First-principles data

compound & functional & ΔE (vs. C2 phase) [meV per atom] \\
\hline
alpha-cristobalite SiO$_2$ & non-SCC DFTB (tight binding) & -24.94 \\